Computed values

- Cr2MoNd3B12(223) in C2/m: r2SCAN work function 3.62 eV
- Tl3CdNa4(112) in P-4m2: r2SCAN work function 3.13 eV
- Tc2Sc2C3(001) in C2/m: r2SCAN work function 4.63 eV
- Ga4ZnMg2(100) in I4/mmm: r2SCAN work function 3.42 eV